## CuVSSe in Pmm2, No. 25, biaxial ε∥ = -1%, (001) plane
AM05 results
N(E) within ~0.2 eV of EF: 0.454 states/eV per atom
mean Fermi velocity ⟨vF⟩: 2.450 10⁵ m/s
spin polarization near the Fermi level: 99.82 %
largest atomic spin magnetic moment: 1.877 μ_B

## hexagonal BaVSe₃ in P6₃/mmc, No. 194, biaxial ε∥ = -1%, (0001) plane
DFT-PBE results
N(E) within ~0.2 eV of EF: 0.724 states/eV per atom
spin polarization near the Fermi level: 64.90 %
largest atomic spin magnetic moment: 1.108 μ_B
E(ε) − E(0): 1.201 meV/atom
mean in-plane normal stress in the tension-positive convention: -0.776 GPa

## TaMoCN in R3m, No. 160
DFT-PBE results
N(E) within ~0.2 eV of EF: 0.345 states/eV per atom
mean Fermi velocity ⟨vF⟩: 5.776 10⁵ m/s

## TaNb₂CO₂ in Cm, No. 8
PW91 results
N(E) within ~0.2 eV of EF: 0.511 states/eV per atom

## tantalum niobium vanadium nitride TaNbV₂N₄ in Pmm2, No. 25, biaxial ε∥ = +1%, (001) plane
DFT-r2SCAN results
remark: doubtful
N(E) within ~0.2 eV of EF: 0.083 states/eV per atom

## Au₂Cu₂In₃Sn intermetallic in Pmm2, No. 25, biaxial ε∥ = -0.5%, (001) plane
PW91 results
N(E) within ~0.2 eV of EF: 0.328 states/eV per atom

## Mo in P6₃/mmc, No. 194
DFT-r2SCAN results
N(E) within ~0.2 eV of EF: 1.169 states/eV per atom
mean Fermi velocity ⟨vF⟩: 5.463 10⁵ m/s

## CoNi₆Cu intermetallic in P4/mmm, No. 123, uniaxially strained by -0.8% along [001]
DFT-PBEsol results
N(E) within ~0.2 eV of EF: 1.171 states/eV per atom
spin polarization near the Fermi level: -71.75 %
largest atomic spin magnetic moment: 1.826 μ_B
E(ε) − E(0): 0.489 meV/atom

## orthorhombic NiSi in Pnma, No. 62, biaxial ε∥ = +2.4%, (001) plane
DFT-PBE results
N(E) within ~0.2 eV of EF: 0.236 states/eV per atom

## LiZn intermetallic in R3̄m, No. 166
DFT-PBEsol results
N(E) within ~0.2 eV of EF: 0.333 states/eV per atom

## tantalum nitride TaN in P6₃/mmc, No. 194, cell parameters taken from MoN
DFT-r2SCAN results
N(E) within ~0.2 eV of EF: 0.191 states/eV per atom

## titanium zirconium telluride TiZrTe₄ in P2/m, No. 10, uniaxially strained by -2.4% along [010]
rev-vdW-DF2 results
remark: doubtful
N(E) within ~0.2 eV of EF: 0.383 states/eV per atom

## silver copper gallium antimonide Ag₃Cu₃GaSb in R3m, No. 160
DFT-PBEsol results
N(E) within ~0.2 eV of EF: 0.242 states/eV per atom

## CdSiSeTe₂ in R3m, No. 160
rVV10 results
remark: doubtful: the k-mesh, or the interpolation on it, may be too coarse
N(E) within ~0.2 eV of EF: 0.469 states/eV per atom

## gold indium selenide AuInSe₂ in P3m1, No. 156
DFT-PBE results
N(E) within ~0.2 eV of EF: 0.190 states/eV per atom
mean Fermi velocity ⟨vF⟩: 3.777 10⁵ m/s

## Al₄AsPS₃ in P6̄m2, No. 187
DFT-PBEsol results
N(E) within ~0.2 eV of EF: 0.167 states/eV per atom